In4NAs3 (R3m) (biaxially strained by -0.8% in the (0001) plane) was studied in PET-OMat-S (machine-learned potential), where its average volume per atom equals 26 Å³/atom.
ZnPt2Au (P4/mmm) was studied in r²SCAN, where its average volume per atom equals 15 Å³/atom.
1T-SnS2 was studied in LDA, where its average volume per atom equals 22 Å³/atom.
Within SevenNet-0 (machine-learned potential), HgSn4SeTe4 (R3m) is found to have an average volume per atom of 31 Å³/atom.
SnGaTi4N2 (P-6m2) was studied in r²SCAN, where its average volume per atom equals 14 Å³/atom.
Within PET-OMAD-S (machine-learned potential), CaYIr3Rh (R3m) is found to have an average volume per atom of 17 Å³/atom.
ZnCd5Se2S2Te2 (Cm) was studied in rev-vdW-DF2, where its average volume per atom equals 29 Å³/atom.
Mg2LaZn2 (I4/mmm) (-2% biaxial strain in the (110) plane) was studied in vdW-DF2, where its average volume per atom equals 23 Å³/atom.